[DFT (LDA)] Re2SSeTe2 (R3m) (remark: doubtful: it includes the strain energy of another functional's geometry): formation enthalpy = -0.03 eV per atom
[r2SCAN+D3(BJ)] Sb4Se2S3 (C2/c): formation enthalpy = -0.20 eV per atom